First-principles data

Calculations on La2GaAs (Cmcm) with r2SCAN+rVV10 yield an interband contribution to ε2 at 3 eV of 10 and an interband contribution to ε2 at 5 eV of 8.3.
Calculations on A15 Ti3Pd with r2SCAN meta-GGA yield an interband contribution to ε2 at 0.5 eV of 75, an interband contribution to ε2 at 0.75 eV of 70, an interband contribution to ε2 at 1 eV of 65, an interband contribution to ε2 at 1.25 eV of 50, an interband contribution to ε2 at 1.5 eV of 39 and an interband contribution to ε2 at 2 eV of 21.
Calculations on TiVCo2 (No. 123) with r2SCAN meta-GGA yield an interband contribution to ε2 at 0.5 eV of 34, an interband contribution to ε2 at 0.75 eV of 20, an interband contribution to ε2 at 1 eV of 18, an interband contribution to ε2 at 1.25 eV of 19, an interband contribution to ε2 at 1.5 eV of 18 and an interband contribution to ε2 at 2 eV of 21.
With r2SCAN meta-GGA, we obtain for BaRuRhAs2 (No. 119) an interband contribution to ε2 at 3 eV of 10 and an interband contribution to ε2 at 5 eV of 7.3.
With r2SCAN+rVV10, we obtain for CoPtS4 (No. 12) an interband contribution to ε2 at 0.5 eV of 6.0, an interband contribution to ε2 at 0.75 eV of 15, an interband contribution to ε2 at 1 eV of 23, an interband contribution to ε2 at 1.25 eV of 16, an interband contribution to ε2 at 1.5 eV of 15 and an interband contribution to ε2 at 2 eV of 13.
With r2SCAN meta-GGA, we obtain for ordered Hf1.5Ti0.5N (No. 38) an interband contribution to ε2 at 0.5 eV of 25, an interband contribution to ε2 at 0.75 eV of 25, an interband contribution to ε2 at 1 eV of 24, an interband contribution to ε2 at 1.25 eV of 22, an interband contribution to ε2 at 1.5 eV of 17 and an interband contribution to ε2 at 2 eV of 14.
Calculations on Sr2PdAg3In4 (P-4m2) with r2SCAN meta-GGA yield an interband contribution to ε2 at 0.5 eV of 71, an interband contribution to ε2 at 0.75 eV of 48, an interband contribution to ε2 at 1 eV of 33, an interband contribution to ε2 at 1.25 eV of 28, an interband contribution to ε2 at 1.5 eV of 22 and an interband contribution to ε2 at 2 eV of 9.3.
Calculations on YTeSe (Immm) with r2SCAN+rVV10 yield an interband contribution to ε2 at 3 eV of 3.7 and an interband contribution to ε2 at 5 eV of 9.2.
With r2SCAN meta-GGA, we obtain for Ba2Au3In4Sb (P-4m2) an interband contribution to ε2 at 0.5 eV of 64, an interband contribution to ε2 at 0.75 eV of 64, an interband contribution to ε2 at 1 eV of 44, an interband contribution to ε2 at 1.25 eV of 31, an interband contribution to ε2 at 1.5 eV of 22 and an interband contribution to ε2 at 2 eV of 18.
Calculations on LuNiB4 (No. 55) with r2SCAN meta-GGA yield an interband contribution to ε2 at 0.5 eV of 53, an interband contribution to ε2 at 0.75 eV of 41, an interband contribution to ε2 at 1 eV of 24, an interband contribution to ε2 at 1.25 eV of 17, an interband contribution to ε2 at 1.5 eV of 13 and an interband contribution to ε2 at 2 eV of 12.
Calculations on Sr2ScMg3Sn4 (No. 115) with r2SCAN meta-GGA yield an interband contribution to ε2 at 0.5 eV of 17, an interband contribution to ε2 at 0.75 eV of 5.5, an interband contribution to ε2 at 1 eV of 4.2, an interband contribution to ε2 at 1.25 eV of 6.6, an interband contribution to ε2 at 1.5 eV of 12 and an interband contribution to ε2 at 2 eV of 17.
Calculations on Mg3ZrZn4 (No. 123) with r2SCAN meta-GGA yield an interband contribution to ε2 at 3 eV of 18 and an interband contribution to ε2 at 5 eV of 5.5.